Calculated properties

Calculations on thermal ALD of NiSi on Ni/Si-terminated NiSi(010) (axes b < a < c) from NiCp(NO), then Si2Cl6, then H2 (doses: 10 Pa for 2 s then 100 Pa for 10 s then 100 Pa for 10 s, with 5 s purges) with a mean-field microkinetic model on r²SCAN+rVV10//rev-vdW-DF2 (worse than guessing on published processes) (remark: this model missed its lab check; growth from the precursor alone may be false; the model has no sink for the precursor's carbon, so any that stays limits growth; saturation is unsure, as dense layers rebuild the surface; no growth of NiSi, with solid Si3N4 favoured; that may be false, as this functional puts deposition too far uphill) yield a net growth per cycle of nickel at a deposition temperature of 100 °C of 0.00 atoms/nm² and a net growth per cycle of silicon at a deposition temperature of 100 °C of 0.00 atoms/nm².